Calculated properties

Compound	Method	Result
boron-decorated Σ3(112) boundary of tantalum	VASP (PBEsol)	excess energy per unit grain boundary area -0.213 J/m²; average segregation energy -0.691 eV per solute; segregation energy of the most weakly bound solute -0.691 eV; grain boundary expansion 0.308 Å
Au Σ11(113) GB with Ca solute	DFT-PBE	excess energy per unit grain boundary area -0.008 J/m²; ideal work of adhesion 1.59 J/m²; segregation energy of the most weakly bound solute -0.360 eV; grain boundary expansion 0.710 Å
Σ5(310) symmetric tilt grain boundary of Ir doped with Y	VASP (PBEsol)	excess energy per unit grain boundary area -0.125 J/m²; average segregation energy -2.87 eV per solute; solute embrittlement potency (EP) 0.179 eV per solute; segregation energy of the most weakly bound solute -2.87 eV
Au Σ5(310) with Bi and S	VASP (PBEsol)	excess energy per unit grain boundary area -0.555 J/m²; ideal work of adhesion 0.854 J/m²; grain boundary expansion 2.35 Å
Cu Σ5(310) with B	VASP (PBEsol)	excess energy per unit grain boundary area -0.151 J/m²; average segregation energy -1.49 eV per solute; segregation energy of the most weakly bound solute -1.49 eV; grain boundary expansion 0.497 Å
Σ5(310) symmetric tilt grain boundary of Cu doped with Y	VASP (PBEsol)	excess energy per unit grain boundary area -0.662 J/m²; average segregation energy -2.13 eV per solute; segregation energy of the most weakly bound solute -2.13 eV; grain boundary expansion 1.35 Å
Σ5(310) symmetric tilt grain boundary of Al with segregated B and H	DFT-PBE	excess energy per unit grain boundary area -0.122 J/m²; ideal work of adhesion 0.909 J/m²; segregation energy of the most weakly bound solute -0.279 eV; grain boundary expansion 0.736 Å
Σ5(310) symmetric tilt grain boundary of Ag with segregated Be and C	VASP (PBEsol)	excess energy per unit grain boundary area -0.692 J/m²; ideal work of adhesion 1.89 J/m²; grain boundary expansion 0.841 Å
Σ5(210) symmetric tilt grain boundary of W with segregated B and Be	our DFT code (PBE)	excess energy per unit grain boundary area -1.62 J/m²; solute embrittlement potency (EP) -0.462 eV per solute; grain boundary expansion 0.837 Å
Σ5(310) symmetric tilt grain boundary of Al with segregated Cu and Mg	DFT-PBE	excess energy per unit grain boundary area -0.120 J/m²; ideal work of adhesion 1.90 J/m²; average segregation energy -0.467 eV per solute; segregation energy of the most weakly bound solute -0.441 eV
Σ11(113) symmetric tilt grain boundary of aluminum doped with two carbon atoms	VASP (PBEsol)	excess energy per unit grain boundary area -0.221 J/m²; average segregation energy -0.472 eV per solute; grain boundary expansion 0.296 Å
Σ5(310) symmetric tilt grain boundary of Pd doped with S	VASP (PBEsol)	excess energy per unit grain boundary area 0.040 J/m²; average segregation energy -1.55 eV per solute; segregation energy of the most weakly bound solute -1.55 eV; grain boundary expansion 0.750 Å